Formula	Case	Method	Remark	Result
OH- and NH-covered beta-phase Si<sub>3</sub>N<sub>4</sub>(0001) (6.0 and 6.0 per nm², respectively)	surface N atom (bonded to 2 H and 2 Si; donating 2 H bonds to O; 1.3 Å below the adsorbate-free surface's top heavy atom) beside intact adsorbed HfCl4, coverage 0.67 per nm²	PBEsol ΔSCF on r2SCAN+rVV10 geometries	its lab check passed, but had no case like this; the surface is metastable, as it has a lower form; a bond of the surface opens	binding energy E<sub>b</sub> of the nitrogen 1s level with respect to the vacuum level of the surface without adsorbates (calibrated to one measured line) 405.73 eV; N 1s relative binding energy (substrate line set to zero) 2.81 eV
(101)-oriented α-cristobalite SiO<sub>2</sub> with a single-silanol surface concentration of 4.9 × 10¹⁴ cm⁻²	N atom (in C4H11NSi; bonded to 2 C and Si; accepting an H bond from O) of the adsorbed product of the step O-SiMe2(NMe2)* + H → O-SiMe(NMe2)(CH2)* + H2 (earlier: SiMe2(NMe2)2 binds at O-H and loses NMe2 as HNMe2), coverage 0.61 per nm²	HSE06 ΔSCF on r2SCAN+rVV10 geometries	its lab check passed, but had no case like this; the product may have lower forms	binding energy E<sub>b</sub> of the nitrogen 1s level with respect to the vacuum level of the surface without adsorbates (calibrated to one measured line) 404.59 eV